orthorhombic lanthanum tantalate
functional: r2SCAN+rVV10
crystallographic density D_x: 7.86 g/cc
cohesion energy: 7.56 eV atom⁻¹

FeOCl-type zirconium nitride iodide
functional: DFT-r2SCAN
crystallographic density D_x: 5.09 g/cc
ΔE vs. competing phases: -139 meV/atom
lab value: density = 5.31 g/cm³ (FeOCl type, X-ray density, X-ray powder diffraction)